Simulation summary

herzenbergite (SnS), two-dimensional structure, 2L | rVV10 | ionization energy: 4.72 eV; vs expt.: SnS (Pnma): ionisation energy = 4.71 eV (single crystal, 300 K, XPS)
CdPb3Se4 [Pm-3m] | SCAN (remark: doubtful: it includes the strain energy of another functional's geometry) | energy of formation: -0.55 eV/atom
TiP₂S₆ [Fdd2], neutral Ti vacancy defect, 36-atom host supercell, chemical potentials taken from the elemental phases | MACE-MPA-0+D3(BJ) (machine-learned potential) | defect formation energy: 6.18 eV
Pd₂Te₂SeS [P3m1], neutral Se-on-Pd antisite (next to 6 Te), 36-atom simulation cell | PBE+D3(BJ) | mean outward shift of the defect site's first shell of neighbours: 0.153 Å | largest shift of a host atom: 0.188 Å